{"compound": "Tl3MoF6", "space_group": "R-3m", "method": "r2SCAN+U", "energy above the convex hull [meV per atom]": 41, "density ρ [g/cm3]": 7.29, "ΔE_f with SOC [eV atom⁻¹]": -2.205}
{"compound": "LiAg2Ge", "space_group": "Fm-3m", "method": "r2SCAN meta-GGA", "DOS at E_F [per eV per atom]": 0.24}
{"compound": "Rb2Pm2PaS6", "space_group": "C2/m", "method": "HSE06 hybrid DFT", "remark": "4f levels left out", "calculated lowest direct bandgap [eV]": 1.88}
{"compound": "C14H12ClN5", "space_group": "P-1", "method": "r2SCAN+rVV10", "hole effective mass at 8° from [1−10] [m_e]": 11, "hole effective mass at 8° from [110] [m_e]": 19}